DFT results

formula	space group	system	theory	remark	result
Hf(OEt)4 adsorbed on α-cristobalite SiO2(101) with 2.4 OSiMe3 and 2.4 OH per nm²	-	coverage 0.61 per nm², intact	r²SCAN+rVV10	one of several forms of this termination	net atoms-in-molecules (Bader) charge on the adsorbate 0.03 e; vacuum level shift ΔE_vac due to adsorption -0.34 eV
ZrO2	#29	Li_i, Δμi = 0 for all elements, relative to the elemental phases	rev-vdW-DF2 with HSE06 band edges	a lower state may be missing; not checked against measurements	formation energy ΔEf with the Fermi level at the center of the bandgap -0.58 eV; q minimizing the formation energy E_f(q) at EF = Eg/2 above the VBM 1 e
Rh(Me-amd)(CO)2 adsorbed on Si-terminated MnP-type RhSi(011) (axes b < a < c)	-	Me-amd: N,N'-dimethylacetamidinate	rev-vdW-DF2	this method missed its lab check; some starts fell apart, so it may be short-lived	adsorption energy (negative values indicate binding) -3.62 eV; ΔE_form, energy zero set by solid Rh and CH4, NH3, H2O and H2 gases 5.54 eV
amorphous In-Zn oxide (In:Zn = 1:1)	-	O atom (neighbours Zn at 1.93 Å (which has 4 O), In at 2.08 Å (5 O), Zn at 2.12 Å (4 O), In at 2.24 Å (6 O); 2.93 Å from the defect) at an O vacancy (charge +2; the missing O was bonded to 1 In and 3 Zn; nearest metals Zn at 2.3 Å, Zn at 2.3 Å, Zn at 2.5 Å, In at 2.5 Å and Zn at 3.0 Å), 1 eV broadening, energy scale calibrated to ZnO's measured peak	LAK with a full core hole on r²SCAN geometries	such values missed their lab check; a learned potential made the glass	onset energy of the oxygen K-edge NEXAFS spectrum at the 0.25 Mb level 531.26 eV; center of mass of the O K-edge XAS spectrum between 528 and 548 eV 538.56 eV; E_peak (O K-edge XAS, peak 1 of 3) 534.3 eV; O K-edge photoabsorption peak location (no. 2 of 3) 537.6 eV; O K-edge XAS peak energy E_peak (3rd of 3) 541.5 eV
amorphous indium gallium zinc oxide with an atomic ratio of In:Ga:Zn = 2:1:2	-	In atom (bonded to 5 O; 3.20 Å from the defect) at interstitial H (charge -1; as H on metal; nearest metals Zn at 1.7 Å, Zn at 1.7 Å, In at 2.7 Å, In at 3.2 Å and Zn at 3.4 Å)	HSE06 on r²SCAN geometries	such values missed their lab check, which had only other elements; a learned potential made the glass; usually not the lowest form at this charge	nuclear quadrupole interaction constant C_Q(¹¹⁵In) -158 MHz
dissociation of adsorbed SiCl3 into SiCl2* and Cl* on Si-terminated TaSi2(10-12)	-	-	RPBE//rev-vdW-DF2	-	reaction barrier measured from the adsorbed reactant 0.40 eV
gas-phase reaction Ta(NtBu)H(NEt2)2 → Ta(NtBu)(NEt2) + HNEt2	-	-	ωB97M(2)//PBE0-D3(BJ)	not checked against measurements	ΔrH(298 K) 339.4 kJ mol⁻¹
Si(100)-(2×1), with one OH and one H on each dimer, and every OH on the same side of the row	-	surface Si atom (bonded to O and 2 Si, and to O of the adsorbate; 1.4 Å below the adsorbate-free surface's top heavy atom) beside reacted MeSO3H (split into CH4O2S (with no bond to the surface) and O (on Si)), coverage 0.85 per nm²	r²SCAN on r²SCAN+rVV10 geometries	other products may be lower	ground-state q_Bader(Si) 1.71 e; QTAIM charge of Si in the presence of the core hole, including the hole's charge 0.90 e
clean Al(111)	-	Cl atom (bonded to Al of the surface) of the adsorbed product of the step MoCl4* → MoCl3* + Cl* (earlier: MoCl5 dissociates at its bond to Cl), adsorption density 0.91 nm⁻²	r²SCAN ΔSCF on r²SCAN+rVV10 geometries	not checked against measurements; the product may have lower forms	ΔBE(Cl 2p3/2) vs. Cl bonded to H in HCl(g) (adsorbate-free surface work function Φ added) -4.81 eV; initial-state component of the Cl 2p3/2 binding energy shift with respect to Cl bound to H in gaseous HCl, vacuum-referenced by adding the adsorbate-free surface's work function -1.43 eV; Cl 2p3/2 BE shift due to final-state effects, referenced to Cl bound to H in HCl vapor (WF of the adsorbate-free surface added to the BE) -3.38 eV
amorphous In-Ga oxide (In:Ga = 1:1)	-	O atom (bonded to 3 In and 1 Ga at 1.91 to 2.34 Å), defect-free, quenched sample 3	r²SCAN	such values missed their lab check; a learned potential made the glass	oxygen-17 quadrupolar coupling C_Q -2.00 MHz; η (EFG) 0.31
gas-phase dissociative ionization e⁻ + RhCp(CO)(N2) → Rh(CO)(N2)⁺ + Cp + 2 e⁻	-	-	PBE0-D3(BJ)//ωB97X-D3(BJ)	not checked against measurements	thermochemical onset at 0 K 10.86 eV
gaseous CoCp(CO)(NH3)	-	name: ammine(carbonyl)(cyclopentadienyl)cobalt	binary-encounter-Bethe (BEB) theory on Hartree-Fock orbitals with an ωB97M-V threshold	not checked against measurements; Hartree-Fock's electronic state may differ from DFT's; a ground state's spin is unsure	total electron ionization cross section at 8 eV 0.274 Å²; total electron ionization cross section at 10 eV 1.11 Å²; total electron ionization cross section at 12 eV 2.07 Å²; total electron ionization cross section at 15 eV 3.51 Å²; total electron ionization cross section at 20 eV 6.91 Å²; total electron ionization cross section at 30 eV 12.6 Å²